added Li atom in a-HfSiO4, charge state q = +1, arithmetic mean over cells
functional: RPA on r2SCAN's orbitals
remark: not checked against measurements; a learned potential made the glass; from 1 of 3 cells
change from r2SCAN in the barrier to migrate 10 Å from its lowest site: -0.02 eV